{"compound": "wurtzite AlN", "space_group": "P63mc, #186", "system": "V_{N}-C_{N} pair, charge -1, spin 1/2, about Cs symmetry, nucleus: Al with 4 N at 1.87 to 1.89 Å, 5.95 Å from the atom with the most spin", "method": "DD-PBE0 on HSE06 geometries", "remark": "the isotropic part lacks core polarization", "a_iso(²⁷Al) [MHz]": 20.3, "²⁷Al dipolar hyperfine coupling b (A_∥ = a_iso + 2b) [MHz]": 1.71}
{"compound": "alpha-Al2O3", "space_group": "R-3c, #167", "system": "V_{Al}-Si_{Al} pair, charge 0, spin 1, about C1 symmetry, nucleus: Al with 6 O at 1.82 to 2.00 Å, 1.94 Å from the atom with the most spin", "method": "DD-PBE0 on HSE06 geometries", "remark": "the isotropic part lacks core polarization", "a_iso(²⁷Al) [MHz]": -12.2, "²⁷Al dipolar hyperfine coupling b (A_∥ = a_iso + 2b) [MHz]": 0.67}